Calculated properties

ilmenite-type MgTiO₃, substitutional Fe impurity at the Ti site, on 1 of 8 sublattice sites / PBEsol+SOC (remark: doubtful: the run may have ended in a false, metastable or unconverged electronic or spin state) / net spin moment of the cell 2.004 μB / largest spin moment on one atom 1.722 μB